Computed values

Compound  System  Theory  Net spin on the atom (in its Voronoi cell) [electrons]
Si  Sn–Fe defect pair (Sn_Si–Feᵢ), charge +1, spin 3/2, about C2v symmetry, nucleus: Fe with 9 Si at 2.42 to 2.79 Å and 1 Sn at 2.76 Å, part of the defect and with the most spin  r2SCAN on HSE06 geometries  2.572